Simulation summary

Hg4Mg3Se7 (R3m), R3m-ordered, unlike-pair fraction 43% | B3LYP+SOC (remark: doubtful: it includes the strain energy of another functional's geometry) | energy relative to the R3m ordering with 14% unlike pairs: 1.024 meV/atom